{"compound": "cubic ScAl3", "space_group": "Pm-3m, cubic", "system": "Ar-for-Al substitution", "method": "r²SCAN + defect scattering theory", "remark": "not checked against measurements", "dρ_0/dc (c → 0) [μΩ cm per at.%]": 24.6}